DFT results

ωB97X-D3(BJ) predicts that gaseous SiFBrI2 (name: bromofluorodiiodosilane) has a r(Si-F) of 1.587 Å, a r(Si-Br) of 2.182 Å, a distance from central Si to ligand I of 2.387 Å, an angle Br-Si-F of 108 degrees, a θ_min(Br–Si–I) of 110 degrees and a largest Br–Si–I bond angle of 111 degrees.

ωB97X-D3(BJ) gives the product complex for the gas-phase ligand-exchange reaction NbF₅ + SiH(CH₃)₃ → NbHF₄ + SiF(CH₃)₃ (2S+1 = 1) a separation of the silicon and fluorine atoms between which the reaction forms a bond of 1.67 Å and a bond order (Mayer) of the Si–F bond formed on going from reactants to products of 0.79.

ωB97X-D3(BJ) gives the transition state of the gas-phase ligand metathesis of WF₆ with Si₂H₆ yielding WHF₅ and SiH₃SiH₂F (on the S = 0 spin surface) a length of the forming Si–F bond of 1.93 Å and a forming-bond Si-F Mayer BO of 0.46.

ωB97X-D3(BJ) predicts that gaseous SiF(SH)⁻ (doublet, anion of: fluoro(sulfanyl)silicon) has a r(Si-F) of 1.689 Å, a r(Si-S) of 2.267 Å and an angle F-Si-S of 99 degrees.

ωB97X-D3(BJ) gives gaseous SiF2(NMe2) (name: (dimethylamido)difluorosilicon) a distance from central Si to ligand F of 1.604 Å, a r(Si-N) of 1.703 Å, a F–Si–F angle of 108 degrees and an angle F-Si-N of 108 degrees.

ωB97X-D3(BJ) predicts that gaseous SiFBrI2⁺ (doublet, cation of: bromofluorodiiodosilane) has a r(Si-F) of 1.564 Å, a r(Si-Br) of 2.123 Å, a distance from central Si to ligand I of 2.423 Å, an angle Br-Si-F of 114 degrees, an angle Br-Si-I of 117 degrees and an angle F-Si-I of 111 degrees.

ωB97X-D3(BJ) predicts that the transition state of the gas-phase ligand metathesis of IrF₆ with SiH₂I₂ yielding IrF₅I and SiH₂FI (quartet path, step 2 of 2) has a separation of the silicon and fluorine atoms between which the reaction forms a bond of 1.64 Å and a bond order (Mayer) of the Si–F bond formed on going from reactants to products of 0.89.

ωB97X-D3(BJ) gives the transition state of the gas-phase ligand exchange TaF5 + SiH2Cl2 → TaClF4 + SiH2ClF (singlet path) a length of the forming Si–F bond of 1.83 Å and a forming-bond Si-F Mayer BO of 0.57.

ωB97X-D3(BJ) gives gaseous SiF2(NEt2)⁺ (singlet, cation of: (diethylamido)difluorosilicon) a distance from central Si to ligand F of 1.543 Å, a r(Si-N) of 1.613 Å, a F–Si–F angle of 114 degrees and an angle F-Si-N of 123 degrees.

ωB97X-D3(BJ) predicts that the transition state for formation of SiH₃SiF₃ and HF from SiF₄ and SiH₄ by homogeneous vapor-phase silylation (on the S = 0 spin surface) has a Si-F distance (breaking bond) of 1.89 Å, a breaking-bond Si-F MBO of 0.59, a H-Si distance (breaking bond) of 1.84 Å, a breaking-bond H-Si MBO of 0.33, an interatomic distance of the nascent Si-Si bond of 2.55 Å and a MBO of the forming Si–Si bond of 0.63.

ωB97X-D3(BJ) predicts that the gas-phase reaction MoOF4 + SiH(OSiH3)3 → MoH(O)F3 + SiF(OSiH3)3 (second reactant: a molecular model of a hydride; surface modeled: silica) has a length of the newly formed Si–F bond in the second product of 1.58 Å, a Mayer bond order of the second product's new silicon–fluorine bond of 1.22 and a Hirshfeld (stockholder) charge on the reaction-centre Si of the second product of 0.63 e.

ωB97X-D3(BJ) gives gaseous SiF2(NHMe)⁺ (singlet, cation of: difluoro(methylamido)silicon) a distance from central Si to ligand F of 1.539 Å, a r(Si-N) of 1.616 Å, a F–Si–F angle of 116 degrees and an angle F-Si-N of 122 degrees.

B3LYP-D4/C-PCM predicts that the second transition state in the aqueous cleavage of the Si-F bond of Si(SiH3)3-F (a cluster model of silicon after a halogen's etch) by OH⁻ (3 further explicit waters, etchant at 1 mol/L, associative path; at this point: Si-F breaks) has an internuclear distance of the scissile Si–F bond to the leaving group of 2.183 Å and an imaginary-mode frequency νi (magnitude) of 107 cm^-1.

ωB97X-D3(BJ) predicts that gaseous SiF(OEt)⁻ (doublet, anion of: ethoxofluorosilicon) (remark: the ion is at best metastable) has a r(Si-F) of 1.702 Å, a r(Si-O) of 1.725 Å and an angle F-Si-O of 99 degrees.

B3LYP-D4/C-PCM gives the intermediate in the aqueous cleavage of the Si-F bond of Si(SiH3)3-F (a cluster model of silicon after a halogen's etch) by OH⁻ (no further explicit waters, etchant at 1 mol/L, associative path; at this point: adduct) an internuclear distance of the scissile Si–F bond to the leaving group of 1.791 Å, a new-bond length d(Si–O) of 1.711 Å and an angle between the newly bound group and the leaving group at the reaction center of 88 degrees.

ωB97X-D3(BJ) predicts that gaseous SiF(NH2)2 (name: diamidofluorosilicon) has a r(Si-F) of 1.618 Å, a distance from central Si to ligand N of 1.715 Å, a θ_min(F–Si–N) of 104 degrees, a largest F–Si–N bond angle of 115 degrees and a N–Si–N angle of 107 degrees.

ωB97X-D3(BJ) predicts that gaseous SiF(NH3)⁻ (triplet, in loosely held pieces, anion of: amminefluorosilicon) has a r(Si-F) of 1.711 Å and a r(Si-N) of 3.885 Å.

B3LYP-D4/C-PCM gives the first transition state in the aqueous cleavage of the Si-F bond of Si(SiH3)3-F (a cluster model of silicon after a halogen's etch) by water (3 further explicit waters, in pure water, associative path; at this point: Si-O forms and 2 H transfers) an internuclear distance of the scissile Si–F bond to the leaving group of 1.845 Å, an imaginary-mode frequency νi (magnitude) of 369 cm^-1, a length of the forming Si–O bond of 1.882 Å and an angle θ between the incipient bond and the bond to the leaving group (LG) of 177 degrees.

ωB97X-D3(BJ) predicts that the transition state of the gas-phase ligand metathesis of TiF₄ with Si₂H₆ yielding TiHF₃ and SiH₃SiH₂F (on the S = 0 spin surface) has a length of the forming Si–F bond of 1.86 Å and a forming-bond Si-F Mayer BO of 0.55.

ωB97X-D3(BJ) gives the transition state for MoOF₄ + Si(NH₂)₄ → MoO(NH₂)F₃ + SiF(NH₂)₃ in the gas phase (singlet path; second reactant: a molecular model of an amino group; surface modeled: silicon nitride) a length of the forming Si–F bond of 1.72 Å and a forming-bond Si-F Mayer BO of 0.74.

ωB97X-D3(BJ) gives gaseous SiF2(SH) (name: difluoro(sulfanyl)silicon) a distance from central Si to ligand F of 1.596 Å, a r(Si-S) of 2.124 Å, a F–Si–F angle of 107 degrees, a θ_min(F–Si–S) of 105 degrees and a largest F–Si–S bond angle of 112 degrees.

ωB97X-D3(BJ) predicts that the transition state of the gas-phase ligand exchange MoF6 + SiH3N(CH3)2 → Mo(N(CH3)2)F5 + SiH3F (singlet path) has a length of the forming Si–F bond of 1.77 Å and a forming-bond Si-F Mayer BO of 0.64.

PBE0-D3(BJ) gives gaseous SiF4 a coordination bond length Si-F, central atom to ligand of 1.561 Å, a partial charge on the central Si from IAO population analysis of 2.17 e and a QTAIM charge on the central Si of 3.35 e.

ωB97X-D3(BJ) gives the transition state of the gas-phase ligand exchange HfF4 + SiH2Cl2 → HfHF3 + SiHCl2F (singlet path, step 2 of 2) a separation of the silicon and fluorine atoms between which the reaction forms a bond of 1.63 Å and a bond order (Mayer) of the Si–F bond formed on going from reactants to products of 0.95.

B3LYP-D4/C-PCM predicts that the first transition state in the aqueous cleavage of the Si-F bond of SiH(SiH3)2-F (a cluster model of silicon after a halogen's etch) by water (3 further explicit waters, in pure water, associative path; at this point: Si-O forms and 2 H transfers) has an internuclear distance of the scissile Si–F bond to the leaving group of 1.901 Å, an imaginary-mode frequency νi (magnitude) of 464 cm^-1, a length of the forming Si–O bond of 1.823 Å and an angle θ between the incipient bond and the bond to the leaving group (LG) of 171 degrees.

r2SCAN gives the Si-F pair (Si on Cu's site and F on Cu's site) in Cu [Fm3̄m] (supercell size: 108 sites) a Si–F interatomic distance (most energetically favourable geometry identified) of 3.08 Å.

ωB97X-D3(BJ) predicts that gaseous SiF(NHMe)⁺ (doublet, cation of: fluoro(methylamido)silicon) has a r(Si-F) of 1.556 Å, a r(Si-N) of 1.635 Å and an angle F-Si-N of 119 degrees.

ωB97X-D3(BJ) gives the transition state of the gas-phase ligand exchange AlF3 + Si2H6 → AlHF2 + SiH3SiH2F (singlet path) a length of the forming Si–F bond of 1.92 Å and a forming-bond Si-F Mayer BO of 0.48.

B3LYP-D4/C-PCM predicts that the first transition state in the aqueous cleavage of the Si-F bond of Si(OH)3-F by water (helped by NH3) (3 further explicit waters, etchant at 1 mol/L, associative path; at this point: Si-O forms) has an internuclear distance of the scissile Si–F bond to the leaving group of 1.652 Å, an imaginary-mode frequency νi (magnitude) of 135 cm^-1, a length of the forming Si–O bond of 2.208 Å and an angle θ between the incipient bond and the bond to the leaving group (LG) of 177 degrees.

ωB97X-D3(BJ) predicts that gaseous SiF3I⁺ (doublet, cation of: trifluoroiodosilane) has a distance from central Si to ligand F of 1.548 Å, a r(Si-I) of 2.533 Å, a smallest angle subtended at silicon by two bonded fluorine atoms of 114 degrees, a largest ∠F–Si–F of 115 degrees, a θ_min(F–Si–I) of 101 degrees and a largest F–Si–I bond angle of 105 degrees.

ωB97X-D3(BJ) gives the transition state for conversion of SiF₄ and HI into SiF₃I and HF by homogeneous vapor-phase protonolysis (on the S = 0 spin surface) a Si-F distance (breaking bond) of 1.82 Å, a breaking-bond Si-F MBO of 0.67, a H-I distance (breaking bond) of 1.92 Å, a breaking-bond H-I MBO of 0.47, a length of the forming Si–I bond of 2.71 Å and a forming-bond Si-I Mayer BO of 0.73.

ωB97X-D3(BJ) predicts that the transition state of the gas-phase ligand metathesis of WF₆ with SiH₂Cl₂ yielding WHF₅ and SiHCl₂F (on the S = 0 spin surface) has a length of the forming Si–F bond of 1.83 Å and a forming-bond Si-F Mayer BO of 0.58.